Computed values

r2SCAN+rVV10 run on Mn_6 on the (101) face of α-cristobalite SiO2, single silanol number 4.9 OH/nm², lowest-energy isomer identified, without surface reaction (remark: this method missed its lab check; may include a change of the surface itself; a much lower form may have been missed; rests on an intact structure that is metastable against reacting with the surface; the program warned about an electronic state; its magnetic state differs between methods) finished: energy to detach one atom as an isolated adatom = 1.43 eV